{"formula": "indium aluminum gallium nitride (InAlGaN₃)", "sg": "Cm, monoclinic", "xc": "SCAN", "InGa₂N₃–InAl₂N₃ mixing energy (Cm endmembers as reference) [meV/atom]": -2.392}